First-principles data

formula & space group & case & functional & remark & result \\
\hline
Nd$_{4}$MgIr(110) slab & F-43m & outermost layer Mg, subsurface Ir, 5 Nd and Nd$_{6}$Mg$_{2}$Ir$_{2}$ & r2SCAN & - & outward displacement of the outermost Mg atoms relative to the slab centre -0.09 Å \\
MnFe$_{6}$Ga$_{6}$ & Immm & dilute solid solution of sulfur & r2SCAN & it replaces Ga & heat of solution ΔH$_{sol}$ at the solubility limit 1.26 eV; ΔV 0.0 Å³ per solute atom \\
La2CuS4 & P21/c & (001) surface, ending in S over Cu, from the bulk band edges & HSE06 & - & ionization energy 6.29 eV \\
Ir$_{1-x}$Co$_{x}$ (x = 0.508) & Fm-3m & random mixed crystal & r2SCAN & - & volume 12.7 Å³/atom \\